{"formula": "4H-silicon carbide", "sg": "#186", "case": "Cl-Ti pair (Cl_C–Ti_Si), 4H polytype, charge +2, spin 1/2, on the quasi-cubic site of C and the quasi-cubic site of Si, about Cs symmetry, nucleus: Ti with 4 C at 1.96 to 2.34 Å, 1 Cl at 2.42 Å and 1 Si at 2.62 Å, part of the defect and with the most spin", "xc": "hybrid DFT (HSE06)", "remark": "transition-metal guests' couplings missed their lab check; the orbital term is left out, and may be large", "dipolar hyperfine constant T for ⁴⁷Ti (A∥ = a_iso + 2T) [MHz]": 12.2}
{"formula": "Al2O3(0001) (α phase, clean surface)", "case": "ordered monolayer of the phosphonic acid C11H26NO3P (R-PO(OH)2 → RPO3H* + H*, R = 11-aminoundecyl, H* on a surface anion), 3.41 molecules per nm², 2 per cell", "xc": "BEEF-vdW on rev-vdW-DF2 geometries", "remark": "this kind of calculation missed its lab check; such changes were mostly too negative; protons moved, so the layer isn't quite the equation's product; includes a rearrangement of the surface", "vacuum level shift ΔE_vac on coating, excluding band bending [eV]": -0.40}